Calculated properties

According to r2SCAN+rVV10, the etch step (*O)2SiF2 + H2O(g) → (*O)SiF2(OH) + *OH (H2O breaking the Si-O back bond; once the site has reacted with 1 HF) on a-SiO2 surface, OH coverage 4.1 nm⁻² (four-coordinate silicon site, initial bond distances 1.57 and 1.57 Å to fluorine, 1.61 and 1.61 Å to oxygen, 1.45 nm² cell) (remark: one patch of a glass that a learned potential made; one site of one small amorphous model; the surface is metastable, as it has a lower form) has a bond distance of the new Si–O bond in the final state of 1.60 Å and a bond distance of the new O–H bond in the final state of 0.96 Å.
At the r2SCAN+rVV10 level, the etch step (*Si)3Si(CH3) + H2O(g) → (*Si)3Si(OH) + CH4(g) (H2O replacing CH3) on Si(111), with one CH3 on each top Si atom (in-plane supercell area: 1.15 nm2) shows a bond distance of the new Si–O bond in the final state of 1.69 Å.
According to r2SCAN+rVV10, the etch step (*Si)2Si(OH)2 + H2O(g) → (*Si)Si(OH)3 + *SiH (H2O breaking the Si-Si back bond; once the site has reacted with 1 H2O) on hydrogen-passivated Si0.5Ge0.5(100)-2×1 surface with a single H bonded to every dimer atom (initial d(Si–O) = 1.64 and 1.65 Å, d(Si–Si) = 2.36 and 2.36 Å at the reacting Si, 2.36 Å bond cleaved, 1.22 nm² supercell) (remark: one random arrangement of the alloy) has a bond length d_Si–O in the product for the bond formed in the reaction of 1.64 Å and a bond length d_Si–H in the product for the bond formed in the reaction of 1.49 Å.
At the r2SCAN+rVV10 level, the reaction SiMe2(NMe2)2 → SiMe2(NMe2)* + NMe2* (SiMe2(NMe2)2 = bis(dimethylamino)dimethylsilane) on amorphous Ta2O5 surface bearing 4.7 OH groups per nm² (1.27 nm² periodic slab model) (remark: one patch of a glass that a learned potential made; the slab has a lower form) shows a r(Si–O) for the bond formed, product structure of 1.73 Å and a r(N–Ta) for the bond formed, product structure of 1.98 Å.
According to r2SCAN+rVV10, the reaction O-H* + O-SiH2(NHtBu)* → (O)2SiH2* + tBuNH2 (later ligand exchange; following O-H* + SiH2(NHtBu)2 → O-SiH2(NHtBu)* + tBuNH2; the grafted Si is bonded to one O of the surface) on amorphous InGaZnO4 with 6.9 OH per nm² (1.16 nm² cell) (remark: may be largely strain; one patch of a glass that a learned potential made; other bonds change too) has a d_Si-O (new bond, final state) of 1.68 Å.
At the r2SCAN+rVV10 level, the etch step (*N)3SiF + H2O(g) → (*N)2SiF(OH) + *NH (H2O breaking the Si-N back bond) on amorphous Si3N4 with 4.3 NH2 and 4.3 NH per nm² (at the Si that starts bonded to F at 1.61, N at 1.74, N at 1.74 and N at 1.75 Å, whose 1.74 Å bond breaks, 1.16 nm² cell) (remark: its edge-sharing tetrahedra may be unusually reactive; one patch of a glass that a learned potential made; one site of one small amorphous model; the surface is metastable, as it has a lower form) shows a bond length d_Si–O in the product for the bond formed in the reaction of 1.63 Å and a bond length d_N–H in the product for the bond formed in the reaction of 1.02 Å.
According to r2SCAN+rVV10, the reaction O-H* + Si(nPr)(OMe)3 → O-Si(nPr)(OMe)2* + MeOH (Si(nPr)(OMe)3 = trimethoxy(propyl)silane) on amorphous TiO2 surface bearing 4.1 OH groups per nm² (1.46 nm² periodic slab model) (remark: one patch of a glass that a learned potential made) has a r(Si–O) for the bond formed, product structure of 1.67 Å.
According to r2SCAN+rVV10, the reaction O-H* + Si(nPr)(OMe)3 → O-Si(nPr)(OMe)2* + MeOH (Si(nPr)(OMe)3 = trimethoxy(propyl)silane) on TiN(111) capped by 1 ML O in the next-layer N positions, with one in three O bearing H (0.93 nm² periodic slab model) has a r(Si–O) for the bond formed, product structure of 1.66 Å.
According to r2SCAN+rVV10, the reaction O-H* + SiMe3(OMe) → O-SiMe3* + MeOH (first ligand exchange) on m-HfO2(-111) surface with mixed hydroxylation, 2.3 bridging and 2.3 terminal OH per nm² (1.31 nm² simulation cell) has a d_Si-O (new bond, final state) of 1.63 Å.
At the r2SCAN+rVV10 level, the reaction O-H* + SiMe2(tBu)(NMe2) → O-SiMe2(tBu)* + HNMe2 (SiMe2(tBu)(NMe2) = (tert-butyl)(dimethylamino)dimethylsilane) on amorphous Al2O3 surface bearing 7.2 OH groups per nm² (1.11 nm² periodic slab model) (remark: one patch of a glass that a learned potential made; the slab has a lower form) shows a r(Si–O) for the bond formed, product structure of 1.70 Å.